{"formula": "monoclinic Sr₂TmTaO₆", "sg": "P2₁/c, #14", "xc": "r2SCAN meta-GGA", "remark": "4f moments left out", "magnetic moment per atom [μ_B/atom]": 0.00}
{"formula": "Ga₂In₂As₃P (ε = +1.9%)", "xc": "golden rule with model ε(q) on k·p from HSE with spin-orbit coupling, exact exchange interpolated by composition", "base-10 logarithm of the direct electron Auger coefficient [cm⁶/s]": -29.96, "log10 of the direct hole-hole-electron Auger recombination coefficient [cm⁶/s]": -28.33}
{"formula": "orthorhombic Li₂TlCl₃", "sg": "Immm, #71", "xc": "r2SCAN+rVV10", "ρ_calc [g/cm3]": 4.10, "decomposition energy (negative if stable) [meV atom⁻¹]": 21, "cohesive energy [eV/atom]": 3.39}
{"formula": "wurtzite-derived BeCN₂", "xc": "r2SCAN meta-GGA", "formation energy per atom [eV/atom]": -0.47}
{"formula": "C impurity in GaN", "xc": "VASP (HSE06 on PBE+U geometries)", "defect energy level relative to the valence band maximum [eV]": 0.9577, "energy barrier for hole capture [eV]": 0.203, "log₁₀ C_p [cm³/s]": -6.83, "emission energy [eV]": 1.93}
{"formula": "NaAs4O6Cl", "sg": "Cm", "xc": "vdW-DF3-opt2", "formation energy per atom [eV/atom]": -1.39}
{"formula": "Mg MOF-74 with Ni on 1 of six sites and F on its rings", "xc": "r2SCAN-D4", "BE of PH₃ [kJ mol⁻¹]": 95.1, "BE of CO₂ [kJ mol⁻¹]": 53.5, "largest cavity diameter (LCD) [Å]": 11.1, "maximum free sphere diameter D_f [Å]": 9.7}
{"formula": "monoclinic Pt₇AuO₁₆", "sg": "C2/m, #12", "xc": "r2SCAN meta-GGA", "calculated energy band gap [eV]": 0.07}
{"formula": "Tl3ZnF5", "sg": "P1", "xc": "r2SCAN meta-GGA", "decomposition energy (negative if stable) [meV atom⁻¹]": 46}
{"formula": "orthorhombic Zn(H₂PO₂)₂", "sg": "Pmma, #51", "xc": "r2SCAN+rVV10", "volume [Å³ per atom]": 11.2}
{"formula": "triclinic Cd₂(PO₄)(OH)", "sg": "P1̄, #2", "case": "gap: HSE06, wavelength: 589, thickness: 500", "xc": "r2SCAN+rVV10 with independent particles and HSE06's gap, where absorption reaches 1 per μm", "remark": "by direct transitions alone, 0.71 eV above the indirect gap", "threshold energy hν for an absorption coefficient of 1 per micron [eV]": 4.84}
{"formula": "Si-face 3C-SiC(111) terminated with 2/3 ML CN and 1/3 ML Sb under −2.5% strain", "xc": "VASP (PBE)", "remark": "counted from the hydrogen-terminated face", "change in surface stress [N/m]": -6.05}